Computed values

Q: What does DFT-HSE06 give for the Cl_{O} defect in MoCs₃O₃F₃ (R3) (site fraction 1/9) (remark: doubtful: differences from other cells or methods may come from unequal k-meshes, smearings or other settings)?
A: The highest spin moment of any atom is 0.495 μB.